First-principles data

The (010) surface of La₃NPBi in P2₁/m, no. 11 (8.6 Å thick film) was studied in vdW-DF-cx, where its ionisation energy equals 2.68 eV.
The (0001) surface of Ba₃IrC₃N₃ in P6₃/m, no. 176 (11.4 Å thick film) was studied in PET-MAD-S 1.6 (machine-learned potential), where its surface energy per unit area equals 0.48 J m-2.
The (110) surface of TaAuAg in P4/nmm, no. 129 (8.1 Å thick film) was studied in HSE06, where its theoretical bandgap equals 0.00 eV.
A neutral Ni self-interstitial in La₄Pt₃Ni in Pmm2, no. 25 (pure-element reservoirs, 32-atom supercell) was studied in r2SCAN+rVV10, where its formation energy E_f equals 0.49 eV.
An As substitutional on Si in Mg₂YSi₂ in P2/m, no. 10 (substituted fraction x = 1/12) was studied in HSE06 (remark: doubtful: it includes the strain energy of another functional's geometry), where its substitution energy E_sub equals -0.65 eV.
Within PBEsol, the (010) surface of CdHgS₂ in Pmc2₁, no. 26 (14.3 Å thick film) is found to have an electron affinity χ of 5.05 eV.
Within r2SCAN, a neutral vacancy on the As sublattice in SrAs in Immm, no. 71 (supercell of 32 atoms) is found to have a max. displacement of host atoms of 0.577 Å.
Within r2SCAN, a neutral Sn self-interstitial in CuSnSb in P3m1, no. 156 (pure-element reservoirs, 27-atom supercell) (remark: doubtful) is found to have a formation energy E_f of -0.13 eV.
Within r2SCAN+rVV10, the (010) surface of ScHf₂NiCu₂Al₃ in Amm2, no. 38 (11.1 Å thick film) (remark: doubtful: it includes the strain energy of another functional's geometry) is found to have a surface energy per unit area of 2.48 J m-2.
Within r2SCAN+rVV10, the (11-20) surface of MgY2CoO6 in R-3 (8.1 Å film) is found to have an electron affinity χ of 5.46 eV.
Within r2SCAN-L, a N substitutional on O (site 1 of 2) in Nb₄O₅ in P4₂/nmc, no. 137 (x_N = 10%) is found to have an electronic DOS in a window of about ±0.4 eV centered on the Fermi energy of 0.368 states/eV per atom.
The (001) surface of RuP₃ in P1̄, no. 2 (18.1 Å thick film) was studied in r2SCAN, where its mean nearest-neighbor separation equals 2.221 Å, its slab thickness d between the centres of the outermost atoms equals 17.68 Å and its minimum nearest-neighbour distance equals 2.149 Å.
The (101) surface of V₈Cr in I4/mmm, no. 139 (11.1 Å thick film) was studied in PBEsol, where its surface energy per unit area equals 2.96 J m-2.
Within r2SCAN, a Cl substitutional on S (next to 1 Mg and 3 Zn) in MgZn₂S₂Se in Cm, no. 8 (substituted fraction x = 1/12) is found to have a lattice constant a of 13.10 Å, a lattice constant b of 3.995 Å, a unit-cell parameter c of 5.592 Å, an average distance from the impurity site to the 4 nearest atoms of 2.584 Å and an atomic volume change ΔΩ/Ω0 of 1.923 %.
The (11-20) surface of TaVCrC2 in R3m (7.4 Å film) was studied in PBEsol, where its vacuum work function equals 4.00 eV.
Within PBEsol, the (101) surface of ScMn₂Ga₄ in I4/mmm, no. 139 (7.9 Å thick film) is found to have a theoretical bandgap of 0.00 eV.
Within r2SCAN, a Ni substitutional on Sn in orthorhombic SnS in Pnma, no. 62 (substituted fraction x = 1/16) is found to have a total spin magnetic moment of the cell of 2 μB and a largest local magnetic moment (spin contribution) of 1.330 μB.
Within r2SCAN, Mn₂ZrGe₂ in I4/mmm, no. 139 is found to have a lattice constant a of 3.777 Å, a unit-cell parameter c of 10.96 Å, a theoretical density of 7.359 g/cc, a mean nearest-neighbor separation of 2.529 Å and a minimum nearest-neighbour distance of 2.427 Å.
Within LDA, an Ag substitutional on Zn in Cu₂ZnGeTe₄ in I4̄, no. 82 (substituted fraction x = 1/5) is found to have a theoretical energy gap between occupied and unoccupied states of 0.000 eV.
Within LDA, a neutral Pb vacancy (site 2 of 2) in PbCd2Te3 in P1 (36-atom cell, from the pure elements) (remark: doubtful: it includes the strain energy of another functional's geometry) is found to have a formation energy E_f of 2.46 eV.
The (10-10) surface of CaCu2Ge in P63/mmc (10.7 Å film) was studied in LDA (remark: doubtful), where its electronic DOS in a window of about ±0.2 eV centered on the Fermi energy equals 0.482 states/eV per atom.
The (110) surface of Sr₂Rh in Fm3̄m, no. 225 (10.2 Å thick film) was studied in HSE06, where its electronic DOS in a window of about ±0.2 eV centered on the Fermi energy equals 0.657 states/eV per atom.
Within BEEF-vdW, a neutral Al-on-Au antisite defect in Sr₂AuAl in R3m, no. 160 (pure-element reservoirs, 52-atom supercell) (remark: doubtful: it includes the strain energy of another functional's geometry) is found to have a formation energy E_f of 1.09 eV.
Within rVV10, the (112̄0) surface of Ti₂AgAl₃ in P3m1, no. 156 (8.7 Å thick film) (remark: doubtful: it includes the strain energy of another functional's geometry) is found to have a surface energy per unit area of 1.44 J m-2.